formula  space group  case  method  remark  result
gas-phase dissociative electron attachment e⁻ + InMe2(AsH3) → InMe(AsH3)⁻ + CH3  -  -  CCSD(T)//ωB97X-D3(BJ)  not checked against measurements  thermochemical threshold at 0 K 0.97 eV
metal-insulator-metal stack (monoclinic HfO2(001), TaN(001) electrodes)  -  O atom (bonded to 3 Hf at 2.00 to 2.12 Å; 3.4 Å into the monoclinic HfO2(001) from the electrode's outer plane) in a stack  PBEsol ΔSCF on r²SCAN geometries  atoms' shifts narrowly missed their lab check; one small model of the interface; the stack has a lower, rebuilt form; the oxide's binding energies are probably too high  Fermi-level-referenced O 1s binding energy (calibrated with one measured line) 531.32 eV
gaseous SiF3(NMe2)  -  name: (dimethylamino)trifluorosilane  binary-encounter-Bethe (BEB) theory on Hartree-Fock orbitals with an ωB97M-V threshold  not checked against measurements  k_ion (Maxwellian electrons, k_BT = 2 eV) 1.5e-16 m³/s; k_ion (Maxwellian electrons, k_BT = 3 eV) 1.3e-15 m³/s; k_ion (Maxwellian electrons, k_BT = 5 eV) 9.3e-15 m³/s; k_ion (Maxwellian electrons, k_BT = 10 eV) 5.9e-14 m³/s
the first transition state in the aqueous cleavage of the Si-H bond of SiH(GeH3)F-H (a cluster model of SiGe) by HF2⁻  -  3 further explicit waters, etchant at 1 mol/L, associative path; at this point: Si-F forms and H transfer  B3LYP-D4/C-PCM  -  internuclear distance of the scissile Si–H bond to the leaving group 1.477 Å; magnitude of the imaginary vibrational frequency 78 cm-1; r(Si–F, forming) 2.255 Å; angle θ between the incipient bond and the bond to the leaving group (LG) 78 °
splitting of CHCHO* into co-products HCO* and CH* on the (111) face of iridium  -  -  rev-vdW-DF2  -  breaking C–C bond length in the transition state 1.77 Å; imaginary frequency of the transition state (magnitude, rigid slab) 496 cm-1; net charge on the adsorbate at the saddle point (Bader partitioning) -0.58 e; ZPE correction to the forward barrier -0.09 eV
h-BN  P63/mmc  C on B's site, at the measured lattice, charge 0, spin 1/2, about C3v symmetry, nucleus: N with 1 C at 1.41 Å and 2 B at 1.45 Å, 1.41 Å from the atom with the most spin, mean of 3 alike  DD-PBE0 on HSE06 geometries  -  a_iso(¹⁴N) -5.10 MHz; nitrogen-14 anisotropic hyperfine parameter (A∥ − a)/2 1.65 MHz; ¹⁴N nuclear quadrupole coupling constant 2.33 MHz; Voronoi spin population of the atom 0.031 electrons
one fluorine atom on free-standing single-layer hexagonal BN containing a single boron vacancy  -  -  transition-state theory on RPBE-D3(0) on r²SCAN+rVV10 geometries  not checked against measurements; only between two bound sites, not for getting free; leaving the opening costs more; rough, by a factor of ten or more; no tunnelling  log10 of the rate constant in s⁻¹ for crossing the barrier through the sheet from the landing site at 25 °C -5.6; log10 of the rate constant in s⁻¹ for crossing the barrier through the sheet from the landing site at 400 °C 4.5
BaAg5  P6/mmm  orientation-averaged, single crystal, diffuse surface scattering (p = 0)  RPBE + a Boltzmann size-effect model  not checked against measurements; its bulk resistivity comes from a calculation that missed its lab check  electrical resistivity as a 5 nm thin film at 295 K 46.0 μΩ·cm; electrical resistivity as a 10 nm thin film at 295 K 36.3 μΩ·cm; electrical resistivity as a 20 nm thin film at 295 K 31.2 μΩ·cm; electrical resistivity as a 50 nm thin film at 295 K 28.3 μΩ·cm
amorphous InGaZnO4 of low density (5.24 g/cm³)  -  O atom (bonded to 1 In and 2 Zn at 1.86 to 2.05 Å), defect-free, quenched sample 8  r²SCAN with semicore states  such values missed their lab check; a learned potential made the glass  ¹⁷O quadrupolar coupling constant C_Q 5.27 MHz
clean W(110) surface  -  reaction Ta(NMe2)5 → Ta(NMe2)4* + NMe2* (Ta(NMe2)5 = pentakis(dimethylamido)tantalum) at a full inhibitor layer of acetic acid (bound by AcOH → C2H3O2* + ½ H2; 7.4 per nm²), less one molecule per cell,, 1.48 nm² surface unit cell, gas-phase pressure of 10 Pa  transition-state theory on rev-vdW-DF2//r²SCAN+rVV10  not checked against measurements; from a constrained structure, not a true saddle; the inhibitors move aside, over an unknown barrier; with estimated vibrations  Arrhenius activation energy at 250 °C, relative to the adsorbed state 6.85 eV; log10[k(250 °C)/s⁻¹] for the adsorbed precursor state reacting -56.4; log10 of the reactive sticking coefficient at 250 °C -72.2
copper  Fm-3m  substitutional-interstitial Si-B pair (Si on the Cu site), 108-site cell, 1.97 Å separation, no common host neighbours, B with 5 Cu neighbours  r²SCAN  -  change in relaxation volume upon pair formation 0.8 Å^3; max. displacement of a matrix atom 0.18 Å; q_Bader(Si) 0.64 e; minimum Si-Cu distance 2.35 Å; distance of the silicon atom from its nominal lattice position 0.38 Å; q_Bader(B) -0.78 e
thermal atomic layer deposition of Rh on Rh(111) using Rh(CH2CHCH2)(CO)2, O3 and H2, pulsed in that order  -  doses: 10 Pa for 2 s then 100 Pa for 10 s then 100 Pa for 10 s, with 5 s purges  a mean-field microkinetic model on RPBE//rev-vdW-DF2 (worse than guessing on published processes)  this model missed its lab check; the model has no sink for the precursor's carbon, so any that stays limits growth; self-limited growth  net GPC (Rh, 200 °C) 4.1 atoms/nm²
noncentrosymmetric orthorhombic Pca2₁ polymorph of ZrO2  -  (101)-oriented film, ε = 0% (biaxial), monodomain, x1 along the long cell axis, x3 along P referenced to fluorite  LDA  not checked against measurements  out-of-plane d33,f of a substrate-clamped film -3.49 pm/V
free-standing (010) slab of polar orthorhombic (Pca21) Hf0.5Zr0.5O2 with 6 cation layers  -  -3% in-plane biaxial strain, no adsorbates, polar axis along [001], Hf and Zr on alternating planes  r²SCAN+rVV10  not checked against measurements  in-plane stress along the 4.91 Å cell edge in the bulk crystal at the same strain (tensile positive) -12.35 GPa; in-plane stress perpendicular to the 4.91 Å cell edge in the bulk crystal at the same strain (tensile positive) -13.46 GPa; absolute value of the bulk shear stress τ_xy at the film's strain (x along the 4.91 Å lattice vector, z along the film normal) 0.09 GPa; surface stress f_xx (x along the 4.91 Å cell edge, tensile > 0) 4.06 N/m; surface stress component perpendicular to the 4.91 Å axis (positive in tension) 5.62 N/m; magnitude of the surface shear stress along the 4.91 Å cell edge 3.89 N/m
isolated neutral Ti–Ti diatomic system  -  most stable electronic state found  scalar-relativistic r²SCAN  -  gap from the lowest to the next electron configuration found with the atoms 1 Å apart 0.60 eV; gap from the lowest to the next electron configuration found with the atoms 1.1 Å apart 0.57 eV; gap from the lowest to the next electron configuration found with the atoms 1.2 Å apart 0.52 eV; gap from the lowest to the next electron configuration found with the atoms 1.3 Å apart 0.48 eV; gap from the lowest to the next electron configuration found with the atoms 1.4 Å apart 0.47 eV; gap from the lowest to the next electron configuration found with the atoms 1.5 Å apart 0.22 eV
clean InP(110)  -  reaction Zn(CH3)2(g) → ZnCH3* + CH3* (dissociative adsorption; ZnCH3 goes to the P atom and CH3 to the In atom) at two bonded surface atoms (bare In and bare P), 1.47 nm² cell  rev-vdW-DF2//r²SCAN+rVV10  not checked against measurements  adsorption energy before reaction (negative if bound) -0.62 eV; ΔE_rxn from the separated reactants to the product -1.08 eV